DFT-r2SCAN gives the (010) face of Ga₂AlB₂P₅ (Cm, #8) (5.3 Å thick film) an electron affinity (EA) of 5.30 eV.